First-principles data

pristine Ru(0001), reaction HfCl4 → HfCl3* + Cl* at a full inhibitor layer of CF3COOH (bound by CF3COOH → C2O2F3* + ½ H2; 6.3 per nm²), less one molecule per cell,, 1.57 nm² cell, gas at 10 Pa
functional: transition-state theory on optB88-vdW//r²SCAN+rVV10
remark: not checked against measurements; from a constrained structure, not a true saddle; includes a rearrangement of the surface; the inhibitors move aside, over an unknown barrier; the top may be a constrained point on the way into the layer; with estimated vibrations
log10 of the net rate per site in s⁻¹ at 150 °C, ignoring competing reactions: -7.7
log10 of the net rate per site in s⁻¹ at 250 °C, ignoring competing reactions: -6.2
log10 of the net rate per site in s⁻¹ at 350 °C, ignoring competing reactions: -6.1

c-elemental silicon, arsenic-vacancy complex, net spin 0 μB at charge +1 and 1 μB at charge 0
functional: DD-r²SCAN
remark: such values missed their lab check
Eem for electron capture at q = +1 (vertical, if radiative): 0.83 eV
vertical photoionisation energy for electron release from charge state 0: 1.11 eV
E_abs for hole photoemission to the valence band from q = +1 (vertical): 0.32 eV

the aqueous cleavage of the Ge-Si bond of Ge(SiH3)(OH)2-SiH3 (a cluster model of SiGe) by HF2⁻, 2 further explicit waters, etchant at 1 mol/L, associative path
functional: ωB97M-V/SMD//B3LYP-D4
remark: this method missed its lab check; ωB97M-V's barriers for Ge and SiGe are far above those from measured etch rates
contribution of the gas-phase electronic energy to Δ‡G at T = 25 °C: 12.1 kJ/mol
implicit solvation term in ΔG‡ (25 °C): 73.5 kJ/mol
ZPE contribution to ΔG‡ at 25 °C: 1.2 kJ/mol
ΔH_therm contribution to ΔG‡(25 °C): 3.6 kJ/mol
entropic component of the activation free energy (−TΔS, 25 °C): 41.6 kJ/mol

uncovered monoclinic HfO2 (-111), ligand transfer O* + PCl3 → O-PCl2* + Cl*, which hands Cl to a top Hf atom (originally bonded to 6 O), 1.31 nm² cell
functional: transition-state theory on ωB97M-V//r²SCAN+rVV10
remark: not checked against measurements; the ligand ends on another atom
log10 of the first-order rate constant in s⁻¹ for reaction of the adsorbed reactant at 150 °C: 12.0
log10 of the first-order rate constant in s⁻¹ for reaction of the adsorbed reactant at 250 °C: 12.1
log10 of the first-order rate constant in s⁻¹ for reaction of the adsorbed reactant at 350 °C: 12.2

CoSi2 in Fm-3m, fluorite-type structure, under a constant hydrostatic tension of 2 GPa, in tension along [111], other stresses relaxed, stress and strain counted from the hydrostatic state
functional: r2SCAN
remark: the structure may change to another form before the highest stress; past the first instability in r2SCAN
min. Si-Si distance at max. stress (neighbors defined at zero strain): 2.54 Å
length of the longest original Si–Si bond at the stress maximum: 3.27 Å
smallest cobalt–silicon separation at maximum stress between atoms that were neighbours at zero strain: 2.41 Å
d_max(Co–Si) at peak stress over pairs that are neighbors at zero strain: 2.80 Å

beta-gallia, interstitial copper diffusion, path: the lowest for long-range travel along one line, charge +2
functional: r2SCAN
remark: a rival form or path lies close; the supercell may bias an open shell's anisotropy; not checked against measurements
Em(ΔV/V0 = -1.5%, hydrostatic strain): 0.186 eV
Em(ΔV/V0 = +1.5%, hydrostatic strain): 0.221 eV
Em at +2% biaxial (001) in-plane strain: 0.089 eV
diffusion barrier under uniaxial [100] loading, strain -1%: 0.230 eV
diffusion barrier under uniaxial [100] loading, strain +1%: 0.173 eV

alpha-aluminium oxide in R-3c, carbon-for-oxygen substitution, charge +3, spin 1/2, about C1 symmetry, nucleus: Al with 5 O at 1.76 to 2.07 Å and 1 C at 2.16 Å, 2.16 Å from the atom with the most spin
functional: r²SCAN on HSE06 geometries
remark: the sign means little, as η is near 1
²⁷Al CQ: 5.36 MHz

an O vacancy in amorphous In-Ga-Zn oxide (In:Ga:Zn = 1:1:2), Fermi level at the conduction band minimum, against ½O2
functional: HISS
remark: a learned potential made the glass; not checked against measurements; some of its traps are shallow in r2SCAN, and may ionise in a larger cell
σ of the defect formation energy E^f over all sampled sites for q = 0: 0.43 eV

W(110) with 3.5 Cl/nm² on the terrace, etch step *WO2Cl + *Cl → WO2Cl2(g) (the W is an adatom, and takes Cl from the terrace), 1.13 nm² cell
functional: transition-state theory on r²SCAN+rVV10
remark: not checked against measurements; the products lie above the transition state
log10 of the barrier-crossing rate constant in s⁻¹ at 25 °C: 4.1
log10 of the barrier-crossing rate constant in s⁻¹ at 250 °C: 7.8
log10 of the barrier-crossing rate constant in s⁻¹ at 600 °C: 9.7

H-precovered Si0.5Ge0.5(001)-(2×1), reaction site excepted, under −2.0% epitaxial strain to match Si, reaction Cl* + H* → HCl(g) (recombinative desorption) at neighbouring atoms of two dimers in one row (Ge-Cl and Ge-H), 2.36 nm² cell
functional: RPBE//r²SCAN+rVV10
remark: r2SCAN+rVV10 missed its lab check on barriers; a state with two lone dangling bonds may have a lower, spin-polarized form; no saddle was found; one random arrangement of the alloy
forward activation energy: 1.96 eV
energetic span δE, max(Ej − Ei) with state j after state i, desorption included: 2.00 eV

antiparallel two-layer stack with H-MoTe2 below, ZrS2 above and atomic planes ordered AbA BaC from the bottom up, sites lettered from the bottom, anions in capitals, strained to a common lattice
functional: rev-vdW-DF2
remark: not checked against measurements; rough, as the gap is nearly or fully closed
electrostatic potential of the top vacuum region relative to the bottom one: -430.4 mV
rigid-layer shear mode frequency: 14.0 cm-1
interlayer breathing frequency ωLB in the rigid-layer model: 33.6 cm-1

amorphous SiO2 surface bearing 4.1 OH groups per nm², full inhibitor layer of acetic acid (bound by AcOH + OH* → C2H3O2* + H2O), 1.45 nm² cell, 3.4 molecules per nm²
functional: r²SCAN+rVV10
remark: one patch of a glass that a learned potential made; the slab has a lower form
mean oxygen-silicon bond length to the surface: 1.65 Å
mean qB of the largest adsorbed fragment of each molecule: -0.83 e
dipole moment change per cell with respect to the uninhibited surface (positive end outward = positive): 0.46 e Å

[Ti(H2PO2)(OH)3(H2O)2] (solvent: water), octahedral, singlet, ligand bound by 1 O; ligand, in any protonation state: hypophosphite
functional: ωB97M-V/SMD//B3LYP-D4 with 12 explicit outer waters
summed IAO partial charge of the outer waters: 0.06 e

non-crystalline SiOₓ of composition x = 1.75 (Si40O70 cell), reaction Si-O + NH3 → Si-NH2 + H-O of one molecule with one Si-O bond, mean over 3 typical bonds
functional: PBE0-D3(BJ) on r²SCAN+rVV10 geometries
remark: barely checked against measurements; the glass is a bond-switching model; probably about 0.2 eV too low, to judge by coupled cluster on molecules; at some sites the attacked bond doesn't fully break
TS energy (relative to the isolated molecule and bare glass): 1.89 eV

reaction Mo(CH2CHCH2)Cp(CO)2* + O* → MoCp(CO)2* + CH2CH(CH2)O* on Mo(110)
functional: rev-vdW-DF2
remark: this method missed its lab check; only an estimate, as no saddle converged
activation energy relative to the separately adsorbed reactants: 1.39 eV

reaction Mo((CH3)3CN)2(HN(CH3)2)N* → Mo((CH3)3CN)2N* + HN(CH3)2* on Mo/N-terminated β-Mo2N(001)
functional: harmonic transition-state theory on optB88-vdW//rev-vdW-DF2
remark: the same calculation in rev-vdW-DF2 missed its lab check on barriers; the program warned about an electronic state
log10 k_fwd (s⁻¹) at 200 °C: 10.0
log10 k_fwd (s⁻¹) at 300 °C: 10.4
log10 k_fwd (s⁻¹) at 400 °C: 10.6
log10 of the reverse rate constant in s⁻¹ at 300 °C, per site at unit coverages: 3.9

HfZrO4 (hafnium zirconate) in P-1, chromium-for-hafnium substitution, an ordered alloy
functional: HSE06
remark: this method missed its lab check on levels
no-phonon line energy for electron trapping by the defect in charge state 0: 3.93 eV
structural relaxation energy after a defect of charge 0 captures an electron: 1.25 eV
mean phonon energy of the q → q − 1 electron-capture transition with q = 0: 78 meV
lower bound to the Huang-Rhys S factor for electron capture at a centre in charge state 0: 15.9
classical barrier height Eb for radiationless electron capture at defect charge 0: 1.43 eV
emission peak energy for radiative electron capture in charge state 0: 2.68 eV

(NH2 + H)/AlN(10-10) at full coverage (one NH2 atop each surface Al, one H atop each surface N), band of the rock of CH3 bonded to Si (the highest in wavenumber of 3 such; 3 modes per cell) at the reacting site after the step N-H* + SiMe3(NMe2) → N-SiMe3* + HNMe2, 0.9 nm² cell
functional: rev-vdW-DF2
remark: not checked against measurements; the product may have lower forms
absolute IR intensity A per cell (E-field perpendicular to the surface): 9.2 km/mol

2H-WS2 in P63/mmc, Mg on W's site
functional: DD-RSH-CAM
highest thermodynamically stable charge state: 0.00 e
lowest thermodynamically stable charge state: -2 e

Sn_i in a-SiCN:H ([H] = 39 at.%), charge +1, Fermi level at mid-gap, mean over cells' lowest sites
functional: r2SCAN
remark: not checked against measurements; the glass is a bond-switching model
solution energy relative to bulk Sn: 2.58 eV
solution energy relative to a free tin atom: -0.54 eV

SiHI3 on the Si-terminated C49-TiSi2(021) surface (a < c < b)
functional: optB88-vdW//rev-vdW-DF2
remark: the same calculation in rev-vdW-DF2 missed its lab check
E_ads (negative if bound): -0.73 eV
reaction energy to form it from the gases HI, SiH4 and H2: -2.79 eV

a-WO3 surface (4.1 OH nm⁻²) representing the native oxide of tungsten, reaction EtOH → OEt* + H* (by O-H scission; EtOH = ethanol), 1.46 nm² cell
functional: r²SCAN+rVV10
remark: one patch of a glass that a learned potential made
Bader charge of the reacting W atom at the transition state: 3.01 e
Bader charge of the reacting H atom at the transition state: 0.63 e

t-Hf0.5Zr0.5O2 (space group P42/nmc) with 3.12% Ge on cation sites and 3.12% uncompensated V_O per O site, stress-free, one quasi-random Zr16Hf15GeO62 cell
functional: r²SCAN+rVV10
remark: this method missed its lab check; linear only in small fields; functionals disagree widely
tr(ε^S)/3 (static, relative): 58.8
smallest principal static relative permittivity, strain-clamped: 19.4
middle principal static relative permittivity at fixed strain: 69.9
maximum principal static dielectric constant, strain-clamped: 87.0

O vacancy in amorphous In–Ga–Zn–O with a cation ratio In:Ga:Zn of 1:3:2, 168-atom sample no. 5, Fermi level at the conduction band minimum, against ½O2
functional: r2SCAN
remark: a learned potential made the glass; not checked against measurements
formation energy of the energetically most favourable site, charge +2: 2.58 eV
formation energy of the energetically most favourable site, charge 0: 2.70 eV

bond-breaking step that turns adsorbed CH2CC into adsorbed CHCC plus hydrogen adatom on Al/Rh-terminated RhAl(110)
functional: optB88-vdW//rev-vdW-DF2
remark: the same calculation in rev-vdW-DF2 missed its lab check
activation energy from the adsorbed reactant: 1.13 eV

intermediate of the gas-phase oxidative addition IrCp(CO) + SiH2Cl2 → IrH(SiHCl2)Cp(CO), triplet, with both the old and the new bonds, off the path
functional: PBE0-D3(BJ)//ωB97X-D3(BJ)
remark: not checked against measurements; strong spin-orbit coupling is left out
H_rel (298 K, separated reactants as zero): -28.4 kJ/mol

amorphous In-Ga-Zn oxide (In:Ga:Zn = 1:3:6), O atom (bonded to 1 In, 1 Ga and 1 Zn at 1.86 to 2.15 Å), defect-free, quenched sample 1
functional: r2SCAN
remark: such values missed their lab check; a learned potential made the glass
C_Q(¹⁷O): 4.05 MHz
quadrupolar asymmetry parameter ηQ: 0.78

gaseous Si(NEt2)(OMe)2, name: (diethylamido)dimethoxosilicon
functional: ωB97M-V//ωB97X-D3(BJ)
Si 3p character of the orbital vacated on vertical ionization: 34 %
Si 3s character of the orbital vacated on vertical ionization: 22 %
N 2p character of the orbital vacated on vertical ionization: 18 %
O 2p character of the orbital vacated on vertical ionization: 10 %
C 2p character of the orbital vacated on vertical ionization: 7 %
vacated-MO fraction outside the free atoms' occupied AO shells (vertical ionization): 4 %

gas-phase dissociation InF3(py) → InF2(py) + F, py: pyridine
functional: B2GP-PLYP-D3(BJ)//ωB97X-D3(BJ)
remark: not checked against measurements
dissociation energy at 0 K: 4.80 eV

amorphous InGaZnO4, O atom (neighbours Ga at 1.85 Å (which has 4 O), Zn at 2.05 Å (5 O), In at 2.17 Å (5 O), In at 2.42 Å (5 O)), defect-free, quenched sample 6, 1 eV broadening, energy scale calibrated to ZnO's measured peak
functional: r²SCAN with half a core hole
remark: not checked against measurements; a learned potential made the glass
maximum cross-section σ_max of the 1st of 3 O K-edge absorption peaks: 1.01 Mb
O K-edge absorption cross section at the 2nd of 3 peaks: 1.07 Mb
σ_peak (O K-edge XAS, peak 3 of 3): 0.69 Mb

Si dangling bond backed by three C near the nitrided SiO2/4H-SiC interface on the polar faces, 0.7 Å into the 4H-SiC from interface 1, the Si face, (0001), of 4H-SiC against nitrided SiO2
functional: HISS
remark: one site in one model; the same calculation in HSE06 failed its lab check
+1/0 CTL referenced to the 4H-SiC VBM: 1.82 eV
0/-1 CTL referenced to the 4H-SiC VBM: 3.31 eV

HfO2:Ba (Pca2₁, 3.12% cation-site substitution, 1.56% of O sites vacant for charge balance), (001) film at -3% biaxial strain, one quasi-random Hf31BaO63 cell
functional: r²SCAN+rVV10
remark: not checked against measurements
lattice parameter a: 5.095 Å
lattice parameter b: 4.869 Å
c: 5.175 Å